Computed values

Within r2SCAN+rVV10, a C atom (bonded to 3 H and C; one of 6 alike) of gaseous triisopropoxoaluminium (Al(OiPr)3) (isolated-molecule calculation) is found to have a r(C-H) of 1.09 Å and a d_C-C of 1.52 Å.

Within r2SCAN, an O atom (neighbours Zn at 1.82 Å (which has 3 O), Ga at 1.84 Å (4 O), Zn at 1.94 Å (4 O); 2.92 Å from the defect) at an O vacancy holding one H (charge -1; as H on metal; the missing O was bonded to 1 Ga and 2 Zn; nearest metals Ga at 1.8 Å, Zn at 2.3 Å, Zn at 2.7 Å, In at 3.1 Å and Ga at 3.8 Å) in InGaZnO4 (amorphous, low density, 4.75 g/cm³) (remark: not checked against measurements; a learned potential made the glass; metals trap two of the electrons, and in HSE06 such forms are almost never as stable as charge +1; without the cell's charged background, about 0.2 eV higher per unit of positive charge; with the core hole its sign may differ) is found to have a ΔEB(O 1s, initial state) with respect to the pristine-film O average of -0.20 eV and an initial-state contribution to the O 1s binding energy shift, referenced to the same atom with no defect present of -0.95 eV.